α-cristobalite SiO2(101) with a single-silanol density of 4.9 nm⁻², band of the antisymmetric C-H stretch of CH3 bonded to O (6 modes per cell) at the reacting site before the step O-Hf(OMe)3* → O-HfH(OMe)2* + H2C=O (earlier: Hf(OMe)4 monomer binds at O-H and loses OMe as MeOH), 1.6 nm² cell by PBEsol (remark: not checked against measurements) -> per-cell infrared absorption intensity for light polarized normal to the surface 23 km/mol